At the DFT (LDA) level, ZnAl2O4 spinel (space group Fd-3m) shows an electronic dielectric constant of 3.43.
According to hybrid DFT (HSE06), geikielite (MgO3Ti) (space group No. 148) has an electronic dielectric constant of 4.10.
According to B3LYP, cubic F3Sc has an electronic dielectric constant of 2.03.
According to revPBE, rock salt BrNa has an electronic dielectric constant of 2.70. Experiment gives it an electronic permittivity of 2.62 (NaCl structure, square of refractive index).
At the HSEsol level, perovskite O3ScSm shows an electronic dielectric constant of 4.23.
At the HSE06+D3 level, Ba3Sr2Ti5O15 (space group C2/m) shows an electronic dielectric constant of 5.29.
According to r2SCANh, rock-salt AgBr (space group Fm-3m) has an electronic dielectric constant of 4.85. When it is measured, the electronic permittivity is 4.62 (298 K).
At the hybrid DFT (HSE06) level, BaCuGd2O5 (space group No. 62) (at the r2SCAN+U geometry) (remark: on the structure from r²SCAN+U) shows an electronic dielectric constant of 4.35.
According to DFT (PBE), NdPO4 (space group P21/c) has an electronic dielectric constant of 3.50.
At the r2SCAN0 level, antifluorite Mg2Si shows an electronic dielectric constant of 11.5. In the lab, it shows an electronic permittivity of 13.3.
According to DFT (LDA), rutile TiO2 (space group P42/mnm) has an electronic dielectric constant of 7.93. Measurements on it find an electronic permittivity of 7.37 (rutile, weighted mean over directions).
According to PBE+U, monoclinic Bi3FeMo2O12 has an electronic dielectric constant of 5.83.